Calculations on breaking of the Si-Si bond in SiF<sub>3</sub>-SiH<sub>2</sub>PH<sub>2</sub> by HF<sub>2</sub>⁻ in water (P-doped silicon modelled as a cluster) (3 further explicit waters, etchant at 1 mol/L, associative path) with PBE0-D3(BJ)/SMD//B3LYP-D4 (remark: this method missed its lab check; in ωB97M-V/SMD it lies below a neighboring minimum, so is no barrier from that side) yield a Gibbs energy of the fourth transition state relative to the separated reactants (2 H transfers, 25 °C) of 18.7 kJ/mol.
Calculations on the aqueous cleavage of the Si-O bond of Si(OH)2F-OSi(OH)3 (a cluster model of SiO2) by HF (1 further explicit water, etchant at 1 mol/L, associative path) with PBE0-D3(BJ)/SMD//B3LYP-D4 (remark: this method missed its lab check) yield a Gibbs energy of the fourth transition state relative to the separated reactants (Si-O breaks, 25 °C) of 39.0 kJ/mol and a Gibbs energy of the product complex relative to the separated reactants (25 °C) of 10.4 kJ/mol.
Calculations on the aqueous cleavage of the Si-N bond of Si(NH2)F2-NHSiH3 (a cluster model of silicon nitride) by two HF (3 further explicit waters, etchant at 1 mol/L, its parts already together, associative path) with DLPNO-CCSD(T)/CBS//B3LYP-D4 plus ωB97M-V/SMD solvation (remark: this method missed its lab check; no saddle was found, so a constrained structure stands in for it) yield a Gibbs energy of the fourth transition state relative to the separated reactants (Si-N breaks, 25 °C) of -72.3 kJ/mol.
Calculations on the cleavage by HF with HCl of the Si–O bond of Si(NH<sub>2</sub>)<sub>3</sub>–OSiH<sub>3</sub>, a silicon oxynitride cluster, in aqueous medium (3 further explicit waters, etchant at 1 mol/L, its parts already together, associative path) with PBE0-D3(BJ)/SMD//B3LYP-D4 (remark: this method missed its lab check) yield a Gibbs energy of the fourth transition state relative to the separated reactants (H transfer, 25 °C) of -62.8 kJ/mol, a Gibbs energy of the fourth intermediate relative to the separated reactants (adduct, 25 °C) of -58.9 kJ/mol and a Gibbs energy of the product complex relative to the separated reactants (25 °C) of -142.4 kJ/mol.